| Compound | Space group | Case | Method | Remark | Result |
|---|---|---|---|---|---|
| 2nd TS of In-Sb scission in InSb wet etching (etchant HCl, water solvent, cluster model InCl$_2$(H$_2$O)-SbH$_2$) | - | 3 further explicit waters, etchant at 1 mol/L, its parts already together, a path on which the metal first binds the new group; at this point: 2 H transfers | ωB97M-V/SMD//B3LYP-D4 | - | WBI(In–Sb_leaving) 0.82; q$_{IAO}$(central In) 0.94 e; IAO charge on the leaving Sb 0.44 e |
| ZrO$_2$ (polar orthorhombic, Pca2_1) with Sc on 6.25% of cation sites and O-site vacancies of which 1.56% of O sites are compensating and 3.12% uncompensated | - | relaxed lattice parameters and positions (zero stress), one Zr$_{30}$Sc$_2$O$_{61}$ SQS, no configurational averaging | DFT (PBEsol) | not checked against measurements | cell length a 5.244 angstrom; lattice constant b 5.047 angstrom; c-axis lattice constant 5.065 angstrom |
| gaseous WO2(NH2)2⁺ | - | doublet, cation of: diamidodioxotungsten | ωB97X-D3(BJ) | - | algebraically smallest sum of Hirshfeld atomic spin populations over one amido ligand 0.13; maximum integrated Hirshfeld spin density on one amido group 0.87 |
| clean (100) surface of TiN | - | reaction MoF6 → MoF6* (between the inhibitors) at a full inhibitor layer of butanethiol (bound by BuSH → C4H9S* + ½ H2; 5.6 per nm²), less one molecule per cell,, cell footprint 1.78 nm² | rev-vdW-DF2//r²SCAN+rVV10 | not checked against measurements; the inhibitors move aside, over an unknown barrier; the reference layer relaxed to a lower form | reaction energy from the separated reactants to the adsorbed products -2.51 eV |
| polar Pca2₁ phase of HfO$_2$ with 6.25 cat.% Ce | - | (111) film, in-plane biaxial strain -2%, a single quasi-random Hf$_{30}$Ce$_2$O$_{64}$ configuration, best (lowest) unconstrained path found for reversing P in 32 f.u. | r²SCAN+rVV10 | not checked against measurements | energy barrier for polarization reversal 33.8 meV per formula unit |
| rutile SnO$_2$ | P4$_2$/mnm | Mg-for-Sn substitution, charge 0, spin 1, about C2v symmetry, nucleus: Sn with 6 O at 2.01 to 2.08 Å, 4.68 Å from the atom with the most spin, mean of 2 alike | hybrid DFT (HSE06) | the isotropic part lacks core polarization | A(¹¹⁹Sn) principal value (smallest in magnitude) 7.76 MHz; intermediate-magnitude principal component of the tin-119 hyperfine interaction 7.89 MHz; largest-magnitude principal value of the ¹¹⁹Sn hyperfine tensor 8.21 MHz |
| one Au atom on free-standing monolayer 1H-MoS2 with a 21.8° tilt boundary of pentagons and heptagons, with Mo-Mo bonds | - | where it lands | r²SCAN+rVV10 | - | atoms-in-molecules (AIM) charge on Au 0.02 e; Hirshfeld moment on Au 0.01 μ_B; total spin moment of the cell 1 μ_B; shortest Au–Mo distance d$_{min}$ 2.73 angstrom |
| a-SiO$_2$ slab with 4.1 surface OH per nm² | - | RuO4 adsorbed on a full inhibitor layer of CF3COOH (bound by CF3COOH + OH* → C2O2F3* + H2O; 3.4 per nm²), cell footprint 1.45 nm² | transition-state theory on rev-vdW-DF2//r²SCAN+rVV10 | not checked against measurements; one patch of a glass that a learned potential made; the slab has a lower form; with estimated vibrations | log10 k$_{des}$ (k$_{des}$ in s⁻¹) for desorption of the intact molecule at 150 °C 12.9 |
| Cl substituting for Co at the coincidence interface of B20 CoSi(001) with two sheets of graphene | - | solute coverage of one atom per 0.77 nm², surface unit cells matched 4:15, relative rotation 15°, 0.8% and -3% strain on graphene | RPBE+D4 | not checked against measurements; an idealized interface, with no sites tried inside the graphene; the interface was relaxed in a higher electronic state; the solute relaxes over 1 Å off that site | impurity segregation energy at the most favourable site with respect to a substitutional lattice site in bulk CoSi (negative = exothermic) -5.92 eV |
| Cl-covered Cu(100) (3.9 Cl atoms per nm² on the terrace) | - | etch step *CuCl + *Cl → CuCl2(g) (the Cu is an adatom, and takes Cl from the terrace), simulation cell with a 1.01 nm² cross-section parallel to the surface | r²SCAN+rVV10 | not checked against measurements | E$_{rxn}$ to the adsorbed product state -0.08 eV |
| a-Si$_3$N$_4$ with 4.3 NH$_2$/nm² and 4.3 NH/nm² | - | reaction [C2H3O2]* + Ru(C6H6)(chd) → [C2H3O2]Ru(C6H6)* + chd (Ru(C6H6)(chd) = (benzene)(1,3-cyclohexadiene)ruthenium) at a full inhibitor layer of acetic acid (bound by AcOH + NH2* → C2H3O2* + NH3; 4.3 per nm²), less one molecule per cell,, cell footprint 1.16 nm² | HSE06-D3(BJ)//r²SCAN+rVV10 | not checked against measurements; its edge-sharing tetrahedra may be unusually reactive; one patch of a glass that a learned potential made; the slab has a lower form | reaction energy including product desorption, relative to the separated reactants 2.44 eV |
| gaseous GaH2(AsH3) | - | name: (arsine)dihydridogallium | ωB97M-V without VV10//ωB97X-D3(BJ) | not checked against measurements | mean electronic polarisability at zero frequency 12.1 Å3 |
| amorphous phase of In-Ga-Zn-O with 5:1:3 cation stoichiometry | - | O atom (bonded to 2 In and 2 Zn; to 3 In and 2 Zn without the defect; 2.88 Å from the defect) at an O vacancy holding one H (charge -1; as H on metal; the missing O was bonded to 3 In and 1 Zn; nearest metals In at 1.9 Å, Zn at 2.3 Å, In at 2.3 Å, In at 2.5 Å and In at 3.7 Å) | DFT (r2SCAN) | such values missed their lab check; a learned potential made the glass; it may ionize in a larger cell; metals trap two of the electrons, and in HSE06 such forms are almost never as stable as charge +1 | C_Q(¹⁷O) 4.91 MHz; EFG tensor asymmetry 0.49 |
| cubic Li$_2$IrGa | F$\bar{4}$3m | cell and coordinates from the r²SCAN meta-GGA | LAK + Boltzmann transport with a constant mean free path | the same calculation in r2SCAN missed its lab check; the mean Hall coefficient's sign depends on the scattering that is assumed | weak-field ordinary Hall coefficient at 295 K -0.456 ×10⁻¹⁰ m³/C |
| polar orthorhombic (Pca21) Hf0.5Zr0.5O2 with S on 3.12% of the anion sites | - | σ = 0, Hf$_{16}$Zr$_{16}$O$_{62}$S$_2$ SQS (one configuration), homogeneous P reversal through P4_2/nmc | r²SCAN+rVV10 | the tetragonal structure is distorted | average anion displacement relative to the cations 0.652 angstrom; effective charge of an anion over its travel -1.95 e |
| SiCl$_4$ on the 2×1 reconstructed Si(100) surface terminated by one H per dimer atom | - | 0.85 intact molecules per nm² | r²SCAN+rVV10 | not checked against measurements | adsorption energy, negative when adsorption is favourable -0.30 eV |